crystal; system; functional; remark; result
OH-terminated amorphous HfO₂ (6.7 OH nm⁻²); reaction O-H* + acetone → O-(acetone·H)*, 1.19 nm² cell, gas at 10 Pa; transition-state theory on optB88-vdW//r2SCAN+rVV10; "r2SCAN+rVV10 missed its lab check on sticking probabilities; a lower path may exist; includes a surface proton's move; one patch of a glass that a learned potential made; the product can fall back, so it assumes a further step that takes 1 s; with estimated vibrations"; "log10 of the site-normalised net rate (s⁻¹) at 150 °C, parallel reactions not considered -10.9; log10 of the site-normalised net rate (s⁻¹) at 250 °C, parallel reactions not considered -11.7; log10 of the site-normalised net rate (s⁻¹) at 350 °C, parallel reactions not considered -12.3; log10 of the site-normalised net rate (s⁻¹) at 450 °C, parallel reactions not considered -12.7"
β-Si3N4(0001) with 6.0 OH and 6.0 NH per nm², carrying the product of O-H* + Ru(acac)2(CO)2 → O-Ru(acac)(CO)2* + Hacac; reaction Ru(acac)(CO)2* + H2 → RuH(CO)2* + Hacac, 1.50 nm² cell, gas at 10 Pa; transition-state theory on r2SCAN+rVV10; "not checked against measurements; the precursor's own reaction is doubtful; the slab has a lower form"; "log10 of the site-normalised net rate (s⁻¹) at 150 °C, parallel reactions not considered -3.2; log10 of the site-normalised net rate (s⁻¹) at 250 °C, parallel reactions not considered -2.1; log10 of the site-normalised net rate (s⁻¹) at 350 °C, parallel reactions not considered -1.4; log10 of the site-normalised net rate (s⁻¹) at 450 °C, parallel reactions not considered -0.9"
pristine Ru(0001); "reaction [C6H5N]H* + Hf(OtBu)4 → [C6H5N]Hf(OtBu)3* + tBuOH (Hf(OtBu)4 = tetrakis(tert-butoxo)hafnium) at a full inhibitor layer of aniline (bound by aniline → C6H6N* + ½ H2; 1.9 per nm²), 1.57 nm² cell, gas at 10 Pa"; transition-state theory on optB88-vdW//r2SCAN+rVV10; "not checked against measurements; with estimated vibrations"; "log10 of the site-normalised net rate (s⁻¹) at 150 °C, parallel reactions not considered 3.9; log10 of the site-normalised net rate (s⁻¹) at 250 °C, parallel reactions not considered 3.2; log10 of the site-normalised net rate (s⁻¹) at 350 °C, parallel reactions not considered 1.9"
clean TiN(100) surface; "reaction [C4H9S]* + AlHMe2 → Me* + [C4H9S]AlHMe (AlHMe2 = hydridodimethylaluminium) at a full inhibitor layer of butanethiol (bound by BuSH → C4H9S* + ½ H2; 5.6 per nm²), 1.78 nm² cell, gas at 10 Pa"; transition-state theory on rev-vdW-DF2//r2SCAN+rVV10; "not checked against measurements; from a constrained structure, not a true saddle; in the adsorbed product the ligand only bridges to the surface; its electronic state is in doubt; other bonds change too; the reference layer relaxed to a lower form; the top may be a constrained point on the way into the layer; with estimated vibrations"; "log10 of the site-normalised net rate (s⁻¹) at 150 °C, parallel reactions not considered -12.6; log10 of the site-normalised net rate (s⁻¹) at 250 °C, parallel reactions not considered -10.1; log10 of the site-normalised net rate (s⁻¹) at 350 °C, parallel reactions not considered -8.4"